DFT results

compound  symmetry  case  method  remark  result
the reaction SiH2CH3* → SiHCH3* + H* on Cu(111)  -  -  harmonic transition-state theory on rev-vdW-DF2  this method missed its lab check on barriers  base-10 logarithm of the forward reaction rate constant in s⁻¹ at 200 °C 10.3; base-10 logarithm of the forward reaction rate constant in s⁻¹ at 300 °C 10.8; base-10 logarithm of the forward reaction rate constant in s⁻¹ at 400 °C 11.1; log10 of the backward rate constant in site⁻¹ s⁻¹ at 300 °C and unit coverages 11.1
H-segregated Mo(110)/Ti(0001) coincidence interface  -  most strongly binding interstitial site, one solute atom every 1.05 nm², supercell of 15:14 surface cells, 0.4° in-plane rotation, 1.4% and -0.6% strain on the Ti side  r2SCAN  not checked against measurements; an idealized interface, with no sites tried inside the Ti; the partner has distorted  energy change on moving the solute from an interstitial site in bulk Mo to the segregation site -1.36 eV
ScI3 adsorbed on the Al/Sc-terminated Al3Sc(111) surface  -  -  optB88-vdW//rev-vdW-DF2  the same calculation in rev-vdW-DF2 missed its lab check  binding energy to the surface (negative if bound) -3.65 eV; energy of formation from Sc(s), HI(g) and H2(g) -7.86 eV
amorphous 1:1:4 indium-gallium-zinc oxide  -  O atom (neighbours Ga at 1.82 Å (which has 4 O), Zn at 1.89 Å (4 O), Zn at 1.94 Å (4 O)), pristine structure from quench run 4  r2SCAN  not checked against measurements; a learned potential made the glass  O 1s XPS binding energy shift (initial-state approximation) referenced to the mean of all O sites in the defect-free film -0.34 eV
low quartz (SiO2)  -  (F_{O} + V_{O}) complex, charge +1, atom: F with 2 Si at 1.73 to 1.83 Å, part of the defect  PBEsol ΔSCF on r²SCAN geometries  such values missed their lab check, which had only other elements  F 1s XPS chemical shift vs. F on the O site (q = +1) -0.66 eV
beta-Si3N4  -  (Ge_{Si} + O_{i}) complex, charge -1, spin 1/2, about C1 symmetry, nucleus: Ge with 4 N at 1.82 to 1.83 Å, part of the defect, 2.71 Å from the atom with the most spin  r²SCAN on HSE06 geometries  this charge is never the stable one  ⁷³Ge quadrupolar coupling constant 10.4 MHz; atomic spin population (Voronoi partitioning) -0.004 electrons
low-density amorphous InGaZnO4 (5.24 g/cm³)  -  O atom (neighbours Ga at 1.91 Å (which has 4 O), Zn at 1.92 Å (4 O), Ga at 1.94 Å (4 O), Zn at 2.43 Å (4 O); 2.71 Å from the defect) at an O vacancy (charge +2; the missing O was bonded to 2 In and 2 Zn; nearest metals In at 2.0 Å, Zn at 2.2 Å, Zn at 2.3 Å, Ga at 3.4 Å and Ga at 3.8 Å)  LAK ΔSCF on r²SCAN geometries  not checked against measurements; a learned potential made the glass; includes a lasting rearrangement of the glass; without the cell's charged background, about 0.2 eV higher per unit of positive charge  O 1s core-level binding energy shift relative to the O average in the defect-free film 0.80 eV
bare AlN(10-10)  -  Cl atom (bonded to Al, and to Al of the surface; one of 2 alike) of intact adsorbed AlCl3, coverage 1.08 per nm²  r²SCAN on r²SCAN+rVV10 geometries  at best metastable, as a reacted form is lower  initial-state Bader charge of Cl (no core hole) -0.84 e; Cl Bader charge (core-hole state, incl. hole charge) -0.06 e; increase in the adsorbate's Bader electron population with the core hole (an overestimate of the charge transfer) 0.18
hydrolysis of the Si–C bond in SiF3-CH(SiH3)2 (a cluster model of SiC or SiCO) by water in aqueous solution  -  associative pathway in pure water, 3 extra explicit H2O  LC-ωPBE-D3(BJ)/SMD//B3LYP-D4  this method missed its lab check  overall free-energy barrier ΔG‡ (25 °C, largest climb from the reactants or any earlier minimum) 144.2 kJ/mol; base-10 logarithm of the per-bond Eyring rate (s⁻¹) in neat water at 25 °C -12.5
GaN  P63mc  wurtzite phase, under uniaxial compressive stress in the [2-1-10] direction  r2SCAN  -  true compressive stress at 12% compression 46.8 GPa; true compressive stress at 14% compression 57.7 GPa
gas-phase dissociative ionization e⁻ + MeNHNH2 → CH3NHNH⁺ + H + 2 e⁻  -  parent molecule: methylhydrazine  CCSD(T)//ωB97X-D3(BJ)  -  thermochemical onset at 0 K 10.36 eV
SiHF2 on (010)-oriented NiSi with a mixed Ni/Si terminating layer (crystal axes chosen so that b < a < c)  -  -  optB88-vdW//rev-vdW-DF2  the same calculation in rev-vdW-DF2 missed its lab check  formation energy E_f with respect to gaseous HF, SiH4 and H2 -3.37 eV
gaseous Mo(C6H6)2⁺  -  doublet, cation of: bis(benzene)molybdenum  ωB97X-D3(BJ)  -  centre-to-ligand Mo–C distance 2.269 Å; C6H6-Mo-C6H6 angle 180 degrees
gaseous GeMe2(NMe2)  -  name: (dimethylamido)dimethylgermanium  ωB97M-V//ωB97X-D3(BJ)  -  energy change of the cation on relaxation from the neutral geometry -1.05 eV; energy of the optimised anion relative to the vertically formed anion -0.65 eV
H-decorated O vacancy near the interface of amorphous Al2O3 on amorphous InGaZnO4  -  a-Al2O3 side of interface 1, d = 5.1 Å  HSE06  one site in one model; a nearby site is lower; a lower state of another sort isn't counted; a lower structure may be missing; the passivant doesn't stay bonded at the defect; not checked against measurements  ΔE_pass relative to H2 molecules, E_F at mid-gap of a-InGaZnO4 (negative = exothermic) -2.18 eV
amorphous 10:1:1 indium-gallium-zinc oxide  -  O atom (bonded to 3 In and 1 Zn; 3.54 Å from the defect) at interstitial H (charge +1; as a hydroxyl; nearest metals In at 2.5 Å, In at 2.7 Å, Ga at 2.7 Å, In at 2.8 Å and In at 2.9 Å)  r2SCAN  not checked against measurements; a learned potential made the glass; includes a lasting rearrangement of the glass; without the cell's charged background, about 0.2 eV higher per unit of positive charge; with the core hole its sign may differ  O 1s XPS binding energy shift (initial-state approximation) referenced to the mean of all O sites in the defect-free film -0.17 eV; change in the atom's initial-state O 1s binding energy on introducing the defect 0.17 eV